Computed values

When tetragonal Rh₂PdAl in I4/mmm is calculated with r²SCAN, the ρ_calc is 10.07 g/cm3, the mean nearest-neighbour distance is 2.675 Å, the lattice parameter a is 3.916 Å, the c is 7.292 Å and the ⟨d⟩ from the Al site to its 12 NNs is 2.707 Å.
We ran PBEsol on tetragonal YScAg₂ in P4/mmm and found that its ρ_calc is 6.847 g/cm3, its mean nearest-neighbour distance is 3.020 Å, its mean nearest-neighbour (NN) distance of yttrium for a coordination number of 8 is 3.020 Å and its mean nearest-neighbour (NN) distance of scandium for a coordination number of 8 is 3.020 Å.
When tetragonal BaAuSiGe₂ in I4mm is calculated with r²SCAN, the ρ_calc is 7.705 g/cm3, the mean nearest-neighbour distance is 2.751 Å, the lattice parameter a is 4.638 Å, the c is 10.17 Å and the ⟨d⟩ from the Si site to its 5 NNs is 2.624 Å.
When tetragonal TiNbCu in P4/nmm is calculated with r²SCAN, the ρ_calc is 7.324 g/cm3, the mean nearest-neighbour distance is 2.677 Å, the lattice parameter a is 3.211 Å, the c is 8.983 Å and the ⟨d⟩ from the Nb site to its 14 NNs is 2.968 Å.
When tetragonal ordered Nb₀.₂₅Ta₀.₇₅ in P4₂/mmc is calculated with r²SCAN, the ρ_calc is 14.27 g/cm3, the mean nearest-neighbour distance is 2.698 Å, the lattice parameter a is 5.369 Å, the c is 5.132 Å and the average first-shell bond length around the Ta site is 3.036 Å.
We ran r²SCAN on tetragonal Ta₂VPt in P4/mmm and found that its ρ_calc is 15.70 g/cm3, its mean nearest-neighbour distance is 2.731 Å, its lattice parameter a is 3.209 Å, its c is 6.242 Å and its ⟨d⟩ from the Ta site to its 14 NNs is 2.937 Å.
We ran r²SCAN on hexagonal V₃C₂Si in P6₃/mmc and found that its ρ_calc is 5.426 g/cm3, its mean nearest-neighbour distance is 2.112 Å, its lattice parameter a is 2.922 Å, its c is 16.96 Å and its average first-shell bond length around the V site is 2.045 Å.
We ran r²SCAN on cubic PdSn₂ in Fm3̄m (under uniaxial strain of +1.5% in the [001] direction) and found that its ρ_calc is 8.369 g/cm3, its mean nearest-neighbour distance is 2.809 Å, its min. Sn–1NN distance is 2.809 Å, its first-shell Sn bond distance (max.) is 2.809 Å and its mean strain normal to the load axis is -0.557 %.